First-principles data

compound & space group & system & method & result \\
\hline
Pm$_2$S$_3$ & R$\bar{3}$c, #167 & - & DFT-r2SCAN & volume 27.7 Å³/atom \\
ZnTiNb$_2$O$_8$ & P2, #3 & temperature: 300 & Boltzmann equation in r²SCAN & mean lattice thermal conductivity at 300 K by the Boltzmann equation in r2SCAN 4.01 W/(m K); lattice thermal conductivity in r2SCAN at 300 K in the worst direction 2.53 W/(m K); ratio of the best direction's lattice thermal conductivity to the worst's at 300 K by the Boltzmann equation in r2SCAN 1.96; mean width of the phonons, as a share of their frequency, at 300 K by the Boltzmann equation in r2SCAN 3.26 %; share of the lattice thermal conductivity that is tunnelling between modes at 300 K by the Boltzmann equation in r2SCAN 15.19 % \\